crystal & symmetry & case & theory & remark & result \\
\hline
amorphous ternary oxide containing indium and zinc in a mole ratio of 1 to 3 & - & Zn atom (bonded to 4 O; 2.72 Å from the defect) at interstitial H (charge -1; as a hydroxyl; nearest metals In at 2.5 Å, Zn at 2.5 Å, Zn at 2.6 Å, Zn at 2.6 Å and Zn at 2.7 Å) & LAK on r2SCAN geometries & such values missed their lab check; a learned potential made the glass; it may ionize in a larger cell; metals trap two of the electrons, and in HSE06 such forms are almost never as stable as charge +1; includes a lasting rearrangement of the glass & electric quadrupole interaction constant C_Q(⁶⁷Zn) 20.4 MHz \\
ZrN(100) slab, initially bare, with S surface coverage of 19.1 atoms per square nanometre & - & cell area 0.84 nm² & rev-vdW-DF2//r2SCAN+rVV10 & a rebuilt layer, which a real surface needn't reach; the slab may be too thin & work function 6.17 eV; work function change upon surface modification 3.44 eV \\
amorphous ternary oxide containing indium and gallium in a mole ratio of 1 to 5 & - & O atom (bonded to 3 Ga; 2.80 Å from the defect) at interstitial H (charge -1; as H on metal; nearest metals Ga at 1.5 Å, Ga at 2.7 Å, Ga at 2.9 Å, In at 3.2 Å and Ga at 3.3 Å) & DFT (r2SCAN) & such values missed their lab check; a learned potential made the glass; usually not the lowest form at this charge; includes a lasting rearrangement of the glass & ¹⁷O quadrupole coupling C_Q (eQV_zz/h) 6.07 MHz; quadrupole asymmetry parameter η 0.14 \\
orthorhombic Sb2Se3 & Pnma & C on Se's site, on the 4c site with 3 Sb neighbours at a mean 2.87 Å & r2SCAN+rVV10 with HSE06 band edges & - & E(+4/+2) - E_VBM 0.40 eV; E_CBM - E(+4/+2) 1.02 eV; E(+2/-2) - E_VBM 0.66 eV; E_CBM - E(+2/-2) 0.76 eV \\
reaction cyclo[C(CH2CH3)CH2CH2CHCH]* → EtCpH* + H* on Al-terminated Ni2Al3(10-11) & - & EtCpH: 1-ethylcyclopentadiene & optB88-vdW//rev-vdW-DF2 & the same calculation in rev-vdW-DF2 missed its lab check & barrier height from the adsorbed reactant to the transition state 1.10 eV \\
inward diffusion of S at the Si-terminated hexagonal MoSi2(10-11) surface & - & S coverage 1.4 atoms/nm², from the most stable surface site to the most stable subsurface site up to 2.15 Å deep & r2SCAN+rVV10 on rescaled rev-vdW-DF2 geometries & not checked against measurements; the saddle leads to a state with a displaced host atom & ZPE-uncorrected overall barrier 5.69 eV \\
otherwise bare GaN (10-10) face strained +1.5% parallel to the surface & - & reaction H* + H* → H2(g) (recombinative desorption) at two bonded surface atoms (Ga-H and N-H), surface supercell of 1.35 nm² & HSE06-D3(BJ)//r2SCAN+rVV10 & not checked against measurements & energy change of reaction, final state = separated products 1.99 eV; ΔE(ads. products), pre-desorption reaction energy 1.82 eV; energy needed to release the adsorbed product into the gas phase 0.17 eV \\
zinc-blende InP & F-43m & Ga on P's site, charge -1, spin 1/2, about C1 symmetry, nucleus: In with 3 P at 2.55 to 2.58 Å and 1 Ga at 2.68 Å, 2.68 Å from the atom with the most spin & hybrid DFT (HSE06) & the isotropic part lacks core polarization & Fermi contact hyperfine parameter a of ¹¹⁵In 984 MHz; axial hyperfine parameter b for indium-115 (with A∥ = a + 2b) 106 MHz \\
SiO2 on Si0.75Ge0.25(001) strained to Si & - & Ge vacancy (charge -2; 7.7 Å into the Si0.75Ge0.25 from the interface; nearest its centre are Si at 1.2 Å, Ge at 2.1 Å and Si at 2.1 Å) in a stack & PBEsol on HSE06 geometries & atoms' shifts narrowly missed their lab check; one small model of the interface; the alloy is an ordered stand-in & defect-induced Si 2p core-level binding energy shift (initial-state approximation, mean of 3 atoms at 3.9 Å from the defect centre, higher-valued of 2 groups there) -0.60 eV; defect-induced initial-state Si 2p CLS of a single atom at 4.4 Å from the centre of the defect -0.49 eV \\
V_O near the interface of SiO2 on Si0.5Ge0.5(001), Si0.5Ge0.5 lattice-matched in plane to Si & - & 5.7 Å into the amorphous SiO2 from interface 1, total charge 0, reaction: Si-Si + H2 → Si-H + H-Si & HISS & one path at one site in one model; the reactants have a lower arrangement; not checked against measurements & forward activation energy 1.79 eV; ΔE = E_final − E_initial -2.21 eV \\
the aqueous cleavage of the Si-C bond of SiF3-CH=CH2 (a cluster model of a low-k film, as made or after a plasma) by water & - & 3 further explicit waters, in pure water, associative path & ωB97M-V/SMD//B3LYP-D4 & this method missed its lab check & E_el(reactant complex) − E_el(separated reactants) -17.7 kJ/mol; ΔE_elec of TS1 (Si-O formation) vs. separated reactants -19.5 kJ/mol; electronic energy of formation of the first intermediate (adduct) from the isolated reactants -25.5 kJ/mol; ΔE_elec of the H-transfer transition state TS2 vs. separated reactants -16.8 kJ/mol; electronic energy of the adduct intermediate IM2 with respect to the separated reactants -32.1 kJ/mol; electronic energy of the third transition state relative to the separated reactants (Si-O forms, Si-C breaks and 2 H transfers) 75.5 kJ/mol \\
AlN & - & pair made of a Ge-for-Al substitution and a Ti-for-Al substitution (GeAl–TiAl), charge -1, spin 1/2, about Cs symmetry, nucleus: Al with 4 N at 1.83 to 1.91 Å, 3.29 Å from the atom with the most spin, mean of 2 alike & hybrid DFT (HSE06) & the isotropic part lacks core polarization & smallest-magnitude principal value of the ²⁷Al hyperfine tensor 7.14 MHz; principal ²⁷Al hyperfine coupling of second-largest magnitude 7.80 MHz; principal ²⁷Al hyperfine coupling of largest magnitude 9.74 MHz \\
Si & - & pair made of substitutional As and substitutional Sb (AsSi–SbSi), total spin moment of 1 μB in the +1 charge state and 0 μB in the 0 charge state & DD-r2SCAN & it has rearranged away from the named sites; the pair isn't bound at some charges; such values missed their lab check & lattice relaxation energy in charge state +1, starting from the relaxed structure of charge state 0 0.70 eV \\
reaction of H3O⁺(aq) with the SiO2 model cluster Si(OSiH3)F2-OSiH3 that hydrolyzes the Si–O bond & - & no added explicit water, 1 mol L⁻¹ etchant, associative reaction path & ωB97M-V/SMD//B3LYP-D4 & this method missed its lab check; with so few waters the barrier may be far off & electronic part (gas phase) of the Gibbs activation barrier at 25 °C -99.6 kJ/mol; contribution of implicit solvation to the free energy of activation at 25 °C 156.2 kJ/mol; ΔZPVE term in ΔG‡ (25 °C) 5.2 kJ/mol; thermal enthalpy term in the activation free energy at 25 °C -2.8 kJ/mol; entropic component of the activation free energy (−TΔS, 25 °C) 43.3 kJ/mol \\
H/3C-SiC(001)-2×1 & - & reaction SiCl2(g) + H* → SiHCl2* (insertion in a surface bond) at a surface Si atom, surface supercell of 1.52 nm² & r2SCAN+rVV10 & - & d(Si–Si) at the TS (bond formed) 2.36 Å; transition-state interatomic distance of the Si–H bond made in the reaction 1.64 Å; TS bond length of the Si–H bond that is cleaved 1.86 Å; lower bound on ν_imag at the transition state 323 cm-1 \\
amorphous InGaZnO4 surface at a coverage of 6.9 OH per nm² & - & surface O atom (bonded to Zn and Ga, and to Al of the adsorbate; 1.0 Å below the adsorbate-free surface's top heavy atom) beside the adsorbed product of the step O-H* + O-AlMe(OiPr)* → (O)2Al(OiPr)* + CH4 (earlier: AlMe2(OiPr) monomer binds at O-H and loses Me as CH4), surface coverage 0.86 nm⁻² & PBEsol ΔSCF on r2SCAN+rVV10 geometries & its lab check passed, but had no case like this; one small patch, and a learned potential made the glass; the surface is metastable, as it has a lower form; the product may have lower forms & O 1s binding energy (referenced to the vacuum level of the adsorbate-free surface, calibrated to one measured line) 535.43 eV; binding energy offset of the oxygen 1s photoemission peak from the substrate's own peak 0.78 eV \\